Q: What does HSE06//r2SCAN+rVV10 give for the removal of one surface atom as SiH4(g) on H-covered buckled-dimer Si₀.₅Ge₀.₅(100)-p(2×2) (8.2 H per nm², starting from the bare surface) (in-plane supercell area: 1.23 nm2) (remark: not checked against measurements; a rebuilt layer, which a real surface needn't reach; an upper bound; one random arrangement of the alloy)?
A: The removal energy (at the easiest site found, with any ligands taken from the surface) is 3.88 eV.

Task: estimate the ωB97X-D3(BJ) result for the transition state of the gas-phase ligand exchange HfCl4 + SiF4 → HfCl3F + SiClF3 (singlet path).
Answer: magnitude of the imaginary frequency 83 cm-1 and total Hirshfeld charge on the first reactant's atoms 0.13 e

Q: What does r2SCAN give for the phosphorus–fluorine complex (P_N–Fᵢ) in GaN (gallium mononitride) (charge +1, Cs symmetry, local vibrational mode: the 2nd highest of 4, mainly a stretch of Ga-P, in a phonon gap) (remark: its lab check passed, but had no case like this)?
A: The harmonic wavenumber is 485 cm-1.

Q: What does PBEsol on r2SCAN geometries give for chromium diffusion via vacancies in hexagonal Pd₂Si (dipalladium silicide) (space group P6̄2m) (Pd-site substitutional–vacancy pair, vacancy also on the Pd site) (remark: not checked against measurements)?
A: The solute-vacancy binding energy (positive if they attract) is 0.06 eV.

Task: estimate the PBEsol ΔSCF on r2SCAN+rVV10 geometries result for a C atom (in C6H16NSi; bonded to H, 2 C and N; one of 2 alike) of reacted SiH3(NiPr2) (split into C6H16NSi (on Al and O) and H (on Al)) on bare α-Al2O3(0001) (coverage 0.73 per nm²) (remark: not checked against measurements; other products may be lower).
Answer: core-level C 1s binding-energy shift (relative to C bonded to H, N and 2 C in gaseous SiH3(NiPr2)) -0.07 eV

Q: What does HISS give for O interstitial near the SiO₂/Si₃N₄ interface (5.8 Å past interface 1 into the amorphous SiO₂, for q = 0 bound to 1 O + 1 Si, for q = -2 bound to 2 Si) (remark: one site in one model; shallow levels aren't counted; the defect moves or rebonds away from this site; its depth differs with its charge)?
A: The stable charge with the Fermi level at the VBM of amorphous Si3N4 is 0.00 e and the stable charge with the Fermi level at the CBM of amorphous Si3N4 is -2 e.

Q: What does harmonic transition-state theory on RPBE//rev-vdW-DF2 give for the formation of Rh(CH₂CHCH₂)(CO)* and CO* from Rh(CH₂CHCH₂)(CO)₂* on rhodium (111) precovered with NH at an areal density of 6.0 × 10¹⁴ cm⁻² (periodic surface cell of 1.01 square nanometres) (remark: the layer rearranges into a higher form than its reference, and a lower one may exist; may be too fast, as any rise to the separated fragments isn't counted)?
A: The log10 of the forward rate constant in s⁻¹ (200 °C) is 11.5, the log10 of the forward rate constant in s⁻¹ (300 °C) is 11.7, the log10 of the forward rate constant in s⁻¹ (400 °C) is 11.9 and the log10 of the reaction probability per collision from the gas (300 °C, if the layer doesn't block it) is -3.3.

Task: estimate the rev-vdW-DF2 result for the reaction CuI* + Zn* → ZnI* + Cu* on Cu(111) (remark: this method puts whole depositions too far uphill; an adsorbate has partly split).
Answer: reaction energy (each species adsorbed separately) 0.13 eV